DFT results

the gas-phase ligand exchange Ir(CH2CHCH2)(CO)3 + AlH3 → IrH(CO)3 + AlH2(CH2CHCH2)
functional: ωB97X-D3(BJ)
Ir-H distance (new bond in the first product): 1.65 Å
Ir-H Mayer bond order (new bond in the first product): 0.78
Hirshfeld charge on the Ir in the first product: -0.10 e
Al-C distance (new bond in the second product): 2.01 Å
Al-C Mayer bond order (new bond in the second product): 1.56
Hirshfeld charge on the Al in the second product: 0.39 e

the gas-phase ligand exchange Ir(hfac)(CO)2 + AlH3 → IrH(CO)2 + AlH2(hfac), hfac: hexafluoroacetylacetonate
functional: ωB97X-D3(BJ)
Ir-H distance (new bond in the first product): 1.54 Å
Ir-H Mayer bond order (new bond in the first product): 0.97
Hirshfeld charge on the Ir in the first product: -0.01 e
Al-O distance (new bond in the second product): 1.87 Å
Al-O Mayer bond order (new bond in the second product): 1.28
Hirshfeld charge on the Al in the second product: 0.45 e